First-principles data

Formula  Case  Theory  Remark  Nuclear quadrupole coupling constant C_Q of ¹⁷O [MHz]
amorphous InGaZnO4 of low density (5.53 g/cm³)  O atom (bonded to 1 In, 2 Ga and 1 Zn at 1.92 to 2.28 Å), defect-free, quenched sample 2  HSE06 on r2SCAN geometries  such values missed their lab check; a learned potential made the glass  2.11